Computed values

Nb$_2$N in I4$_1$/amd, No. 141 / vdW-DF-cx / density of states within about 0.2 eV of the Fermi level: 0.517 states/eV per atom
VTaSiC3 in P3m1, +1% uniaxial strain along [1-100] / r2SCAN / density of states within about 0.2 eV of the Fermi level: 0.430 states/eV per atom / energy relative to the unstrained cell: 1.097 meV/atom / uniaxial stress, positive in tension: 3.026 GPa
LaRh2O6 in P-31m, -2.4% biaxial strain in the (10-10) plane / PBEsol / density of states within about 0.2 eV of the Fermi level: 0.667 states/eV per atom / spin polarisation near the Fermi level: -6.26 % / largest spin moment on one atom: 0.634 μB / energy relative to the unstrained cell: 7.885 meV/atom / mean in-plane stress, positive in tension: -3.607 GPa
NbPt$_3$ in Pm-3m, No. 221 / PBEsol / density of states within about 0.2 eV of the Fermi level: 1.341 states/eV per atom / mean Fermi velocity: 2.549 10⁵ m/s
TiTe$_2$ in P6$_3$mc, No. 186 / mBEEF / density of states within about 0.2 eV of the Fermi level: 0.424 states/eV per atom
NbAg2 in Immm, on the lattice of NbPt2 / WC / density of states within about 0.2 eV of the Fermi level: 0.683 states/eV per atom / mean Fermi velocity: 3.806 10⁵ m/s
Pt2Pd3Si4 in P3m1, at 10 GPa / LDA / density of states within about 0.2 eV of the Fermi level: 0.348 states/eV per atom
EuNi$_4$Sb$_2$ in R-3m, No. 166 / r2SCAN / density of states within about 0.2 eV of the Fermi level: 0.807 states/eV per atom / spin polarisation near the Fermi level: 32.32 % / largest spin moment on one atom: 6.887 μB
AsSe$_2$ in R-3m, No. 166 / HSE06+D3(BJ) / density of states within about 0.2 eV of the Fermi level: 0.405 states/eV per atom
AgCu$_2$Cl$_4$ in P-42m, No. 111, at p = 1 GPa / r2SCAN / density of states within about 0.2 eV of the Fermi level: 1.047 states/eV per atom
Ge$_2$SiC in R3m, No. 160 / AM05 / density of states within about 0.2 eV of the Fermi level: 0.165 states/eV per atom
LiScRhPt in F-43m, on the lattice of MgScRhPt / r2SCAN / density of states within about 0.2 eV of the Fermi level: 0.324 states/eV per atom / mean Fermi velocity: 8.046 10⁵ m/s / shear modulus (Hill average): 35.71 GPa / Young's modulus (Hill average): 95.11 GPa / elastic constant C11: 126.0 GPa / elastic constant C12: 78.41 GPa
RhCo$_2$Ir$_2$Al$_5$ in P4/mmm, No. 123 / LAK / density of states within about 0.2 eV of the Fermi level: 0.184 states/eV per atom / spin polarisation near the Fermi level: 30.01 % / largest spin moment on one atom: 0.751 μB
VMoNi8 in P4/m / AM05 / density of states within about 0.2 eV of the Fermi level: 1.185 states/eV per atom
BaMg$_5$Ga$_2$ in Immm, No. 71 / PBEsol+SOC / density of states within about 0.2 eV of the Fermi level: 0.414 states/eV per atom
CuCN2 in R-3m / r2SCAN / density of states within about 0.2 eV of the Fermi level: 0.483 states/eV per atom / mean Fermi velocity: 3.926 10⁵ m/s
FeNi$_2$Te$_4$ in C2/m, No. 12 / PBEsol / density of states within about 0.2 eV of the Fermi level: 0.806 states/eV per atom / spin polarisation near the Fermi level: -9.07 % / largest spin moment on one atom: 0.346 μB
Ge$_7$C in P-43m, No. 215, under biaxial strain of +1.6% in the (111) plane / TPSS / density of states within about 0.2 eV of the Fermi level: 0.090 states/eV per atom
Sr$_2$RuCuZn$_6$ in C2/m, No. 12, under biaxial strain of +3% in the (001) plane / PBEsol / density of states within about 0.2 eV of the Fermi level: 0.494 states/eV per atom / energy relative to the unstrained cell: 8.068 meV/atom / mean in-plane stress, positive in tension: 2.020 GPa
Mg$_2$TaSe$_3$ in P-3m1, No. 164 / rSCAN / density of states within about 0.2 eV of the Fermi level: 0.330 states/eV per atom
α-WC, uniaxial strain ε = +1.2% along [1-100] / r²SCAN+SOC / density of states within about 0.2 eV of the Fermi level: 0.136 states/eV per atom / energy relative to the unstrained cell: 2.991 meV/atom / uniaxial stress, positive in tension: 7.575 GPa
Zr$_4$Nb$_5$ in P-3m1, No. 164, constrained to the Ta$_4$Nb$_5$ lattice / HSE06 / density of states within about 0.2 eV of the Fermi level: 1.210 states/eV per atom
Pt$_2$Co$_5$Cu in Cmmm, No. 65 / MS-B86bl / density of states within about 0.2 eV of the Fermi level: 0.807 states/eV per atom / spin polarisation near the Fermi level: -60.85 % / largest spin moment on one atom: 1.921 μB
FeV2S6 in C2/m, +2% uniaxial strain along [010] / LDA / density of states within about 0.2 eV of the Fermi level: 0.442 states/eV per atom